Within rVV10, In3N2 (#12) is found to have an atomic volume of 16.3 Å³ per atom. Within r²SCAN, InYSiGeO7 (#1) (remark: doubtful) is found to have a hole effective mass mh* harmonically averaged over directions of 1.995 m_e. Within r2SCAN+SOC, WV6Ge (#200) is found to have an atomic volume of 13.7 Å³ per atom. Within r²SCAN, TaSi (Pnma) (-1% uniaxial strain along [001]) (remark: without LO-TO splitting) is found to have a top zone-centre optical mode of 449 1/cm. SnGaMg4 (#123) was studied in PET-MAD-S 1.6 (machine-learned potential), where its atomic volume equals 24.1 Å³ per atom. PtTi4 (#166) was studied in GGA-PBEsol (remark: without LO-TO splitting), where its top zone-centre optical mode equals 260 1/cm. Within BEEF-vdW, TiYBr6 (#146) is found to have a net magnetization of 0.12 μB per atom. InGa2B2Sb5 (R3m) was studied in r²SCAN, where its softest optical mode frequency at q = 0 (negative if unstable) equals 31.49 1/cm. Within HSE, Tl2LaAcS4 (#10) is found to have a maximum phonon frequency at Γ (simulation cell) of 251.2 1/cm. AlLa2Si (#38) was studied in HSE, where its theoretical VBM–CBM gap equals 0.00 eV. GaAl3P3Sb (Cm) (at 4 GPa) was studied in GFN1-xTB (tight binding) (remark: without LO-TO splitting), where its top zone-centre optical mode equals 445 1/cm. Within WC, BiZrHf (#139) is found to have a ΔHf of -0.21 eV per atom. Within PET-OMAD-S+D3(BJ) (machine-learned potential), Ba2SSe (#166) (-0.8% [0001] uniaxial strain) is found to have an atomic volume of 32.2 Å³ per atom. Within HSE12s, BaCu2SiSe2Te2 (C2) is found to have a softest optical mode frequency at q = 0 (negative if unstable) of 38.66 1/cm. Within rVV10, PtHf3Se8 (#164) ((0001) biaxial strain, ε = -1.6%) is found to have a softest optical mode frequency at q = 0 (negative if unstable) of 15.66 1/cm. Within HSE, Hf2CrIn (P4/mmm) (+2.4% uniaxial strain along [100], other dimensions held) (remark: doubtful: differences from other cells or methods may come from unequal k-meshes, smearings or other settings) is found to have a softest optical mode frequency at q = 0 (negative if unstable) of 75.13 1/cm.